| Formula | Symmetry | Method | Formation energy referenced to the Pm-3m phases of Ni3Co and Cu3Co [meV atom⁻¹] | Voigt-Reuss-Hill Poisson ratio ν_VRH | Polycrystalline longitudinal sound velocity [km/s] | Speed of sound (shear waves, polycrystal) [km/s] | Debye temperature from elastic constants [K] |
|---|---|---|---|---|---|---|---|
| Cu5NiCo2 | I4/mmm | PBEsol | 17.05 | 0.347 | 5.392 | 2.612 | 393.0 |